8H-zinc sulfide (P6_3mc), neutral sulfur vacancy defect (VS) (site 1 of 4), simulation box of 48 atoms; r2SCAN meta-GGA; calculated maximum gap around the Fermi energy 2.415 eV; calculated E_LUMO − E_HOMO 2.415 eV [measured: undoped ZnS (8H, P63mc): band gap = 3.83 eV]
CsRbPtCl3Br3 (R3m); r²SCAN+D3(BJ) (remark: doubtful: it includes the strain energy of another functional's geometry); ΔH_mix relative to Rb2PtCl3Br3 (R3m) and Cs2PtCl3Br3 (R3m) 2.695 meV atom⁻¹
Cu2SeBr (R3m), Cl substituting for Br, 14.3% Cl; PBE+D3; density of electronic states g(E) within roughly 0.4 eV on either side of the Fermi level 0.560 states/eV per atom
D03 Mn3Ga, titanium-for-manganese substitution (TiMn) (next to 8 Mn), substitution level 1/24; MACE-MPA-0 (machine-learned potential) (remark: not the ground state); energy of substitution -1.07 eV
Mg3Zn3S2Se3Te (Pm); DFT-LDA (remark: doubtful: it includes the strain energy of another functional's geometry); formation energy per atom -0.91 eV per atom
Ga2AlP3 (Cc); r2SCAN meta-GGA; formation energy per atom -0.59 eV per atom
Pt4GeSi3 (Pm), zinc-for-silicon substitution (ZnSi) (site 1 of 3), Zn doping level: 8.33%; DFT (PBE); cell length a 5.713 angstrom; b-axis length 3.628 angstrom; unit-cell parameter c 6.076 angstrom; average distance from the dopant site to its 8 nearest neighbors 2.717 angstrom; atomic volume change ΔΩ/Ω0 -0.097 %
beta-tin(100) surface, film thickness 8.7 Å; DFT (PBEsol); density of electronic states g(E) within roughly 0.2 eV on either side of the Fermi level 0.569 states/eV per atom
LiCuS (P63/mmc), (11-20) surface, 3.9 Å film; r2SCAN meta-GGA; electron affinity (EA) 1.47 eV
Si5C (C2/m), neutral Si vacancy (site 4 of 5), 24-atom cell, C-rich; LAK (remark: doubtful: it includes the strain energy of another functional's geometry); formation energy E_f 3.17 eV
NaAlSi (P4/nmm), Ge substituting for Al, 1 in 8; r2SCAN meta-GGA; density of electronic states g(E) within roughly 0.4 eV on either side of the Fermi level 0.121 states/eV per atom
SnSi2CGe2(010) surface (Imm2), film thickness 5.8 Å; DFT (PBEsol); work function 4.86 eV
NiPd (P-3m1); LDA (VWN); density of electronic states g(E) within roughly 0.4 eV on either side of the Fermi level 1.610 states/eV per atom; degree of spin polarisation around EF -46.29 %; highest spin magnetic moment among all atomic sites 0.749 Bohr magnetons
C (Fd-3m), (110) surface, 5.0 Å film, hydrogen-capped; GLLB-SC; calculated band-gap energy 5.44 eV [measured: bulk C (diamond, Fd-3m): band gap = 5.4 eV (0 K)]
TiRuIrAl (Cmm2), neutral antisite iridium on the ruthenium sublattice (IrRu), +3.6% biaxial (110) strain, 32-atom supercell, elemental reference states; r2SCAN meta-GGA (remark: doubtful: it includes the strain energy of another functional's geometry); formation energy E_f -0.01 eV
Li2AgCd, (100) thin film, ~11 Å thick ({110} of the parent cubic lattice); DFT-LDA; work function 3.96 eV
HfSnGe3SiN8 (Pm); DFT (PBE); ΔH_mix relative to Sn2Ge3SiN8 (Pm) and Hf2Ge3SiN8 (Pm) 2.188 meV atom⁻¹
Al3SbAs2(11-20) surface (P3m1), film thickness 4.2 Å; HSE06@PBE; ionization potential 5.83 eV
Sc3InSi4O14 (C2); DFT (PBEsol); mass density 3.797 g cm⁻³; mean NN distance 1.718 angstrom; cell length a 10.22 angstrom; b-axis length 8.541 angstrom; unit-cell parameter c 6.529 angstrom; lattice angle β of the conventional cell 115.9 °
RuCuAl2(110) surface (Cmme), film thickness 4.3 Å; r2SCAN meta-GGA; density of electronic states g(E) within roughly 0.2 eV on either side of the Fermi level 0.464 states/eV per atom
lacunar spinel GaTa4Se8(001) surface, film thickness 10.3 Å; DFT (PBEsol); mean NN distance 2.484 angstrom; geometric slab thickness excluding atomic radii 8.175 angstrom; shortest interatomic distance 2.437 angstrom
orthorhombic barium titanate, chlorine-for-oxygen substitution (ClO) (next to 2 Ti), Cl doping level: 8.33%; DFT (PBEsol); cell length a 4.256 angstrom; b-axis length 5.621 angstrom; unit-cell parameter c 5.621 angstrom; average distance from the dopant site to its 2 nearest neighbors 2.363 angstrom; atomic volume change ΔΩ/Ω0 6.024 %
TlGaSSe (P3m1), 2D slab, 1 ML; PBE+D3(BJ) (remark: doubtful); electron affinity (EA) 4.64 eV
ScGeBiTe4, neutral antisite germanium on the tellurium sublattice (GeTe) (next to 3 Bi and 3 Ge) in a sheet, 28-site supercell, all Δμ = 0 relative to the elemental phases; DFT (PBEsol); formation energy E_f 1.72 eV
BiSbSeTe2, neutral antisite antimony on the bismuth sublattice (SbBi) (next to 3 Se and 3 Te) in a sheet, simulation box of 20 atoms; HSE06@PBE (remark: doubtful); ionization potential 5.96 eV
Cs5Cl3Br2 (Cmmm); DFT (PBEsol); cell length a 5.875 angstrom; b-axis length 29.26 angstrom; unit-cell parameter c 4.146 angstrom
MgHgZn3S5 (Cm), neutral antisite magnesium on the zinc sublattice (MgZn) (site 2 of 3), simulation box of 30 atoms; HSE06@PBE; calculated maximum gap around the Fermi energy 2.109 eV; calculated E_LUMO − E_HOMO 2.109 eV
In3AlGa2S3Se3, sheet; PET-MAD-S 1.6 (machine-learned potential); average in-plane Young's modulus Y2D 64.35 N/m
Pt (Fm-3m); DFT (PBE); density of electronic states g(E) within roughly 0.4 eV on either side of the Fermi level 1.486 states/eV per atom
MgZnW2O8 (P2), tantalum-for-tungsten substitution (TaW) (site 2 of 2), substitution level 1/4; PW91; total spin magnetic moment of the cell 1 Bohr magnetons; highest spin magnetic moment among all atomic sites 0.143 Bohr magnetons
Ga2TeSe (P6_3mc), neutral gallium vacancy defect (VGa) (next to 1 Ga and 3 Se), 72-site supercell, all Δμ = 0 relative to the elemental phases; r²SCAN+D3(BJ) (remark: doubtful); formation energy E_f 2.35 eV
Cd7HgSe6Te2 (Amm2), chlorine-for-selenium substitution (ClSe) (site 4 of 4), substitution level 1/12; DFT (PBE); calculated E_LUMO − E_HOMO 0.000 eV